Calculated properties

FrRbAg2Te2 in P-3m1 by r2SCAN (remark: without LO-TO splitting) => ω$_{max}$(Γ) 128 1/cm
CoAl3 in Cmcm by SevenNet-0 (machine-learned potential) (remark: without LO-TO splitting) => ω$_{max}$(Γ) 365 1/cm
MnSnF$_6$ in Fm$\bar{3}$m by HSE06 (remark: not the ground state; doubtful: two programs disagree under PBEsol; without LO-TO splitting) => ω$_{max}$(Γ) 630 1/cm
RbBr$_3$ in P$\bar{1}$, same cell size and shape as KBr$_3$ by PBEsol (remark: without LO-TO splitting) => ω$_{max}$(Γ) 169 1/cm
Ta9Sn2Pb in C2/m, -1.2% biaxial strain in the (100) plane by PBEsol (remark: without LO-TO splitting) => ω$_{max}$(Γ) 212 1/cm
ordered Zr$_{0.5}$Ti$_{1.5}$N in Imma, pressurized to 4 GPa by PBEsol (remark: without LO-TO splitting) => ω$_{max}$(Γ) 654 1/cm
PtS in P42/m, +1.5% biaxial strain in the (001) plane by SevenNet-l3i5 (machine-learned potential) (remark: without LO-TO splitting) => ω$_{max}$(Γ) 414 1/cm
PdIr$_2$Si$_2$ in P$\bar{3}$m1 by PET-MAD-S 1.6 (machine-learned potential) (remark: without LO-TO splitting) => ω$_{max}$(Γ) 335 1/cm
Hf$_3$Sn in Pm$\bar{3}$m by PBEsol+SOC (remark: without LO-TO splitting) => ω$_{max}$(Γ) 160 1/cm
half-Heusler TaIrGe by PET-OMAD-S (machine-learned potential) (remark: without LO-TO splitting) => ω$_{max}$(Γ) 196 1/cm
Cd5ZnS6 in P3m1 by r2SCAN (remark: without LO-TO splitting) => ω$_{max}$(Γ) 326 1/cm
Sc2SiO5 in Cmc21 by PBEsol (remark: without LO-TO splitting) => ω$_{max}$(Γ) 999 1/cm
NiPtAg$_2$O$_4$ in P2/m, +3% [010] uniaxial strain, lateral dimensions fixed by BEEF-vdW (remark: without LO-TO splitting) => ω$_{max}$(Γ) 598 1/cm
ScGe$_2$SbSe$_5$ in Cm by HSE06 (remark: without LO-TO splitting) => ω$_{max}$(Γ) 239 1/cm
W$_2$P$_3$ in P$\bar{6}$m2 by MACE-MPA-0 (machine-learned potential) (remark: without LO-TO splitting) => ω$_{max}$(Γ) 471 1/cm
BiSbGeO$_5$ in Cm, +2.4% [001] uniaxial strain, lateral dimensions fixed by PBEsol (remark: without LO-TO splitting) => ω$_{max}$(Γ) 839 1/cm
TeSe$_3$O$_8$ in Ama2 by HSE06+D3(BJ) (remark: without LO-TO splitting) => ω$_{max}$(Γ) 941 1/cm
Cs4H4TeSSe2 in #8 by r2SCAN (remark: without LO-TO splitting) => ω$_{max}$(Γ) 2652 1/cm
LiLu$_2$AuO$_2$Te$_2$ in P$\bar{4}$m2 by MACE-MPA-0 (machine-learned potential) (remark: without LO-TO splitting) => ω$_{max}$(Γ) 436 1/cm
FrRb$_2$TaO$_4$ in I$\bar{4}$2m, +2% (001) biaxial strain by r2SCAN+D3(BJ)-ATM (remark: without LO-TO splitting) => ω$_{max}$(Γ) 829 1/cm
GaAlN2 in P4/mmm, at 12 GPa by PET-OMat-S (machine-learned potential) (remark: without LO-TO splitting) => ω$_{max}$(Γ) 668 1/cm
ordered Sn$_{0.5}$Ge$_{0.5}$Se$_{0.5}$Te$_{0.5}$ in P4mm, pressurized to 3 GPa by PBEsol (remark: without LO-TO splitting) => ω$_{max}$(Γ) 157 1/cm
NaGeSb in R3m by vdW-DF (remark: without LO-TO splitting) => ω$_{max}$(Γ) 205 1/cm
In4NP2As in P3m1 by PBEsol (remark: without LO-TO splitting) => ω$_{max}$(Γ) 499 1/cm
RbYS$_2$ in R3m by PBEsol (remark: without LO-TO splitting) => ω$_{max}$(Γ) 269 1/cm
InGaAsBi in P3m1 by HSE12s (remark: without LO-TO splitting) => ω$_{max}$(Γ) 239 1/cm
Mg$_2$YAs$_2$ in P$\bar{3}$m1 by SOGGA (remark: without LO-TO splitting) => ω$_{max}$(Γ) 289 1/cm
ordered BaSe$_{0.25}$Te$_{0.75}$ in Pmmm by r2SCAN (remark: without LO-TO splitting) => ω$_{max}$(Γ) 121 1/cm
Ca$_3$AlGa$_2$Si$_2$NbO$_{14}$ in C2, +1% [100] uniaxial strain, lateral dimensions fixed by r2SCAN (remark: without LO-TO splitting) => ω$_{max}$(Γ) 996 1/cm
GaAl3P3Sb in Cm, at 2 GPa by GFN1-xTB (tight binding) (remark: without LO-TO splitting) => ω$_{max}$(Γ) 425 1/cm
Mo2Zn2C in P63/mmc by PET-OMAD-S (machine-learned potential) (remark: without LO-TO splitting) => ω$_{max}$(Γ) 679 1/cm
beta1-Ni$_3$Si, uniaxial strain ∥ [110]: +1% by r2SCAN (remark: without LO-TO splitting) => ω$_{max}$(Γ) 337 1/cm